Relaxed structures from a DFT study of NH2 adsorbed on AlN(10-10), with one OH on each top Al and one H on each top N

They can include metastable forms and reference structures, such as a clean host or a free molecule. Learned potentials proposed many of the starting structures, and made any amorphous part.

A slab (Al48H26N49O12, net moment 1 μB), relaxed in r2SCAN+rVV10 with the first 66 atoms held:
135
Lattice="10.556 0 0 -4.6852 8.7729 0 0 0 30" pbc="T T F"
H 3.759 1.331 5
H 6.495 2.793 5.001
H -1.322 4.256 5
H 1.415 5.717 5.001
H 4.154 7.18 5
H -3.665 8.642 5.001
O 1.744 0.235 5.521
O 4.482 1.697 5.521
O 7.219 3.159 5.521
O -0.599 4.622 5.521
O 2.139 6.083 5.521
O 4.877 7.546 5.521
H 8.129 1.276 6.295
H 0.311 2.738 6.295
H 3.049 4.2 6.295
H 5.787 5.662 6.295
H -2.032 7.125 6.295
H 0.706 8.587 6.295
Al 1.382 0.71 7.15
N 8.305 0.917 7.241
Al 4.12 2.172 7.15
N 0.487 2.38 7.241
Al 6.857 3.634 7.15
N 3.225 3.842 7.241
Al -0.961 5.096 7.15
N 5.963 5.304 7.241
Al 1.777 6.558 7.15
N -1.856 6.766 7.241
Al 4.515 8.021 7.15
N 0.882 8.228 7.241
Al 6.636 0.75 8.088
N 3.014 0.944 8.072
Al -1.182 2.212 8.088
N 5.751 2.406 8.072
Al 1.556 3.675 8.088
N 8.489 3.868 8.072
Al 4.293 5.137 8.088
N 0.671 5.33 8.072
Al -3.525 6.599 8.088
N 3.409 6.792 8.072
Al -0.787 8.061 8.088
N -4.409 8.254 8.072
N 6.924 0.212 9.869
Al 2.738 1.462 9.861
N -0.894 1.675 9.868
Al 5.475 2.924 9.861
N 1.844 3.137 9.868
Al -2.343 4.386 9.861
N 4.582 4.599 9.869
Al 0.395 5.848 9.861
N -3.237 6.061 9.869
Al 3.133 7.31 9.861
N -0.499 7.523 9.869
Al -4.685 8.772 9.861
Al 5.278 0.001 10.768
N 1.645 0.212 10.762
Al 8.015 1.463 10.768
N 4.383 1.675 10.762
Al 0.197 2.925 10.768
N 7.121 3.137 10.762
Al 2.935 4.387 10.768
N -0.697 4.599 10.762
Al 5.673 5.849 10.768
N 2.041 6.061 10.762
Al -2.145 7.311 10.768
N 4.778 7.523 10.762
Al 4.106 2.195 12.549
Al 1.367 0.731 12.552
N 8.296 0.946 12.561
N 0.471 2.404 12.561
Al 6.846 3.655 12.553
N 3.213 3.869 12.553
Al -0.975 5.116 12.553
N 5.953 5.331 12.557
Al 1.764 6.581 12.552
N -1.87 6.79 12.557
Al 4.5 8.043 12.553
N 0.869 8.253 12.554
N 3.016 0.942 13.444
N 5.752 2.405 13.446
Al 6.645 0.731 13.454
Al -1.17 2.189 13.476
Al 1.566 3.658 13.451
N -2.064 3.865 13.459
Al 4.305 5.119 13.454
N 0.67 5.331 13.45
Al -3.514 6.58 13.46
N 3.41 6.792 13.454
Al -0.776 8.04 13.454
N 6.145 8.256 13.457
Al 10.544 0.017 15.239
N 6.916 0.213 15.233
Al 2.73 1.488 15.218
Al 5.466 2.941 15.226
N 1.849 3.144 15.231
Al 8.203 4.402 15.238
N 4.584 4.597 15.237
Al 0.384 5.867 15.23
N -3.233 6.061 15.25
Al 3.119 7.336 15.236
N -0.504 7.519 15.241
N -0.893 1.673 15.284
N 1.664 0.194 16.064
N 4.396 1.649 16.071
N 7.131 3.109 16.075
N -0.683 4.575 16.086
N 2.054 6.036 16.077
N 4.793 7.491 16.079
Al 8.009 1.432 16.19
Al 0.226 2.911 16.181
Al 2.95 4.368 16.154
Al 5.684 5.818 16.158
Al -2.136 7.293 16.165
Al 0.598 8.747 16.16
H 1.492 0.548 17.011
H 4.201 1.991 17.019
H 6.932 3.441 17.026
H -0.87 4.908 17.038
H 1.855 6.378 17.025
H 4.662 7.784 17.054
O 8.017 0.924 17.834
O 0.605 2.467 17.817
O 3.158 3.813 17.788
O 5.86 5.24 17.785
O -1.965 6.8 17.825
O 0.757 8.172 17.791
H 1.396 2.903 18.169
H 8.79 0.663 18.345
H 3.877 4.21 18.295
H 6.57 5.606 18.322
H -1.192 7.155 18.282
H 1.48 8.584 18.283
N 5.9 8.612 18.885
H 0.387 0.793 19.024
H -3.862 7.986 19.056

A slab (Al48H26N49O12, net moment 1 μB), relaxed in r2SCAN+rVV10 with the first 66 atoms held:
135
Lattice="10.556 0 0 -4.6852 8.7729 0 0 0 30" pbc="T T F"
H 3.759 1.331 5
H 6.495 2.793 5.001
H -1.322 4.256 5
H 1.415 5.717 5.001
H 4.154 7.18 5
H -3.665 8.642 5.001
O 1.744 0.235 5.521
O 4.482 1.697 5.521
O 7.219 3.159 5.521
O -0.599 4.622 5.521
O 2.139 6.083 5.521
O 4.877 7.546 5.521
H 8.129 1.276 6.295
H 0.311 2.738 6.295
H 3.049 4.2 6.295
H 5.787 5.662 6.295
H -2.032 7.125 6.295
H 0.706 8.587 6.295
Al 1.382 0.71 7.15
N 8.305 0.917 7.241
Al 4.12 2.172 7.15
N 0.487 2.38 7.241
Al 6.857 3.634 7.15
N 3.225 3.842 7.241
Al -0.961 5.096 7.15
N 5.963 5.304 7.241
Al 1.777 6.558 7.15
N -1.856 6.766 7.241
Al 4.515 8.021 7.15
N 0.882 8.228 7.241
Al 6.636 0.75 8.088
N 3.014 0.944 8.072
Al -1.182 2.212 8.088
N 5.751 2.406 8.072
Al 1.556 3.675 8.088
N 8.489 3.868 8.072
Al 4.293 5.137 8.088
N 0.671 5.33 8.072
Al -3.525 6.599 8.088
N 3.409 6.792 8.072
Al -0.787 8.061 8.088
N -4.409 8.254 8.072
N 6.924 0.212 9.869
Al 2.738 1.462 9.861
N -0.894 1.675 9.868
Al 5.475 2.924 9.861
N 1.844 3.137 9.868
Al -2.343 4.386 9.861
N 4.582 4.599 9.869
Al 0.395 5.848 9.861
N -3.237 6.061 9.869
Al 3.133 7.31 9.861
N -0.499 7.523 9.869
Al -4.685 8.772 9.861
Al 5.278 0.001 10.768
N 1.645 0.212 10.762
Al 8.015 1.463 10.768
N 4.383 1.675 10.762
Al 0.197 2.925 10.768
N 7.121 3.137 10.762
Al 2.935 4.387 10.768
N -0.697 4.599 10.762
Al 5.673 5.849 10.768
N 2.041 6.061 10.762
Al -2.145 7.311 10.768
N 4.778 7.523 10.762
Al 6.844 3.657 12.55
Al 1.369 0.731 12.553
N 8.294 0.944 12.553
Al 4.104 2.192 12.552
N 0.477 2.407 12.558
N 3.209 3.866 12.558
Al -0.973 5.119 12.553
N 5.949 5.329 12.554
Al 1.762 6.58 12.553
N -1.865 6.794 12.56
Al 4.501 8.042 12.551
N 0.867 8.253 12.56
N 5.753 2.405 13.445
N -2.064 3.866 13.449
N 3.409 6.79 13.45
Al 6.648 0.732 13.451
N 3.014 0.943 13.456
Al -1.17 2.193 13.454
Al 1.566 3.656 13.465
Al 4.303 5.116 13.454
N 0.671 5.332 13.461
Al 7.04 6.58 13.453
Al -0.775 8.041 13.471
N -4.409 8.255 13.451
Al -0.011 0.022 15.232
N 6.932 0.214 15.23
Al 2.724 1.48 15.236
N -0.893 1.678 15.24
Al 5.465 2.945 15.222
Al 8.201 4.406 15.227
N 4.577 4.597 15.239
Al 0.385 5.871 15.244
N 7.315 6.056 15.232
Al 3.124 7.329 15.229
N 1.84 3.138 15.259
N -0.499 7.526 15.273
N 1.655 0.19 16.077
N 4.4 1.65 16.07
N 7.135 3.11 16.072
N -0.69 4.582 16.086
N 2.058 6.036 16.089
N 4.795 7.496 16.075
Al 8.027 1.441 16.155
Al 0.197 2.905 16.169
Al 2.949 4.362 16.174
Al 5.682 5.822 16.16
Al -2.156 7.284 16.172
Al 0.621 8.759 16.173
H 1.489 0.509 17.039
H 4.214 2.011 17.012
H 6.932 3.454 17.018
H -0.885 4.914 17.038
H 1.869 6.389 17.034
H 4.599 7.837 17.023
O 8.233 0.877 17.787
O 0.328 2.342 17.803
O 3.192 3.806 17.808
O 5.846 5.235 17.788
O -2.082 6.686 17.798
O 0.98 8.308 17.812
H 1.806 8.677 18.158
H 8.957 1.272 18.287
H 3.929 4.233 18.266
H 6.58 5.633 18.275
H 0.981 2.742 18.383
H -1.885 7.345 18.475
H 4.186 0.43 19.037
N 3.188 0.674 18.974
H 3.155 1.696 19.073

A slab (Al48H26N49O12, net moment 1 μB), relaxed in r2SCAN+rVV10 with the first 66 atoms held:
135
Lattice="10.556 0 0 -4.6852 8.7729 0 0 0 30" pbc="T T F"
H 3.759 1.331 5
H 6.495 2.793 5.001
H -1.322 4.256 5
H 1.415 5.717 5.001
H 4.154 7.18 5
H -3.665 8.642 5.001
O 1.744 0.235 5.521
O 4.482 1.697 5.521
O 7.219 3.159 5.521
O -0.599 4.622 5.521
O 2.139 6.083 5.521
O 4.877 7.546 5.521
H 8.129 1.276 6.295
H 0.311 2.738 6.295
H 3.049 4.2 6.295
H 5.787 5.662 6.295
H -2.032 7.125 6.295
H 0.706 8.587 6.295
Al 1.382 0.71 7.15
N 8.305 0.917 7.241
Al 4.12 2.172 7.15
N 0.487 2.38 7.241
Al 6.857 3.634 7.15
N 3.225 3.842 7.241
Al -0.961 5.096 7.15
N 5.963 5.304 7.241
Al 1.777 6.558 7.15
N -1.856 6.766 7.241
Al 4.515 8.021 7.15
N 0.882 8.228 7.241
Al 6.636 0.75 8.088
N 3.014 0.944 8.072
Al -1.182 2.212 8.088
N 5.751 2.406 8.072
Al 1.556 3.675 8.088
N 8.489 3.868 8.072
Al 4.293 5.137 8.088
N 0.671 5.33 8.072
Al -3.525 6.599 8.088
N 3.409 6.792 8.072
Al -0.787 8.061 8.088
N -4.409 8.254 8.072
N 6.924 0.212 9.869
Al 2.738 1.462 9.861
N -0.894 1.675 9.868
Al 5.475 2.924 9.861
N 1.844 3.137 9.868
Al -2.343 4.386 9.861
N 4.582 4.599 9.869
Al 0.395 5.848 9.861
N -3.237 6.061 9.869
Al 3.133 7.31 9.861
N -0.499 7.523 9.869
Al -4.685 8.772 9.861
Al 5.278 0.001 10.768
N 1.645 0.212 10.762
Al 8.015 1.463 10.768
N 4.383 1.675 10.762
Al 0.197 2.925 10.768
N 7.121 3.137 10.762
Al 2.935 4.387 10.768
N -0.697 4.599 10.762
Al 5.673 5.849 10.768
N 2.041 6.061 10.762
Al -2.145 7.311 10.768
N 4.778 7.523 10.762
Al 4.502 8.043 12.55
Al 1.369 0.733 12.553
N 8.292 0.943 12.554
Al 4.105 2.193 12.553
N 0.477 2.408 12.56
Al 6.844 3.656 12.551
N 3.209 3.866 12.56
Al -0.973 5.118 12.553
N 5.952 5.33 12.553
Al 1.762 6.579 12.552
N -1.865 6.794 12.558
N 0.867 8.253 12.558
N 5.752 2.404 13.45
N 3.411 6.792 13.445
N -4.407 8.253 13.449
Al 6.646 0.73 13.454
N 3.013 0.945 13.461
Al 9.383 2.193 13.453
Al 1.567 3.655 13.471
N -2.067 3.869 13.451
Al 4.306 5.118 13.451
N 0.672 5.329 13.456
Al -3.513 6.579 13.454
Al -0.777 8.043 13.465
Al 10.543 0.02 15.227
N 6.919 0.21 15.239
Al 2.728 1.484 15.244
N 9.657 1.669 15.232
Al 5.467 2.943 15.229
Al -2.354 4.408 15.232
N 4.589 4.6 15.23
Al 0.382 5.867 15.237
N -3.236 6.065 15.24
Al 3.123 7.332 15.222
N 1.844 3.139 15.273
N -0.503 7.525 15.259
N 1.652 0.196 16.086
N 4.401 1.649 16.088
N 7.137 3.109 16.075
N -0.687 4.576 16.077
N 2.058 6.036 16.07
N 4.792 7.496 16.072
Al 8.024 1.435 16.16
Al 0.186 2.897 16.172
Al 2.964 4.372 16.173
Al 5.685 5.827 16.155
Al -2.146 7.292 16.169
Al 0.606 8.748 16.174
H 1.458 0.528 17.038
H 4.212 2.003 17.034
H 6.942 3.45 17.023
H -0.853 4.895 17.04
H 1.872 6.398 17.012
H 4.589 7.841 17.018
O 8.189 0.849 17.788
O 0.26 2.3 17.798
O 3.323 3.921 17.811
O 5.891 5.264 17.787
O -2.015 6.73 17.803
O 0.849 8.193 17.808
H 4.15 4.29 18.158
H 8.922 1.246 18.275
H 6.615 5.659 18.287
H 1.587 8.62 18.265
H -1.362 7.129 18.383
H 0.452 2.961 18.475
H 1.841 4.809 19.035
N 0.843 5.055 18.973
H 0.811 6.076 19.074
